DFT results

crystal	symmetry	functional	CIELAB lightness L*	CIE 1976 a* coordinate	b*	chroma in the CIE L*a*b* colour space
ZrPd6Al5	Cmmm	r²SCAN	79	0.00	5	5